amorphous InGaZnO4 of low density (5.24 g/cm³), O atom (neighbours Ga at 2.05 Å (which has 5 O), In at 2.16 Å (5 O), In at 2.21 Å (4 O), In at 2.23 Å (5 O); 2.44 Å from the defect) at an O vacancy (charge 0; the missing O was bonded to 2 In and 1 Ga; nearest metals In at 2.4 Å, In at 2.5 Å, Ga at 3.1 Å, Ga at 3.4 Å and In at 3.5 Å); r2SCAN (remark: not checked against measurements; a learned potential made the glass; with the core hole its sign may differ); initial-state oxygen 1s core-electron binding energy minus its mean value in the film without defects: 0.77 eV; O 1s BE shift (initial state only, same atom, defective minus pristine): 0.66 eV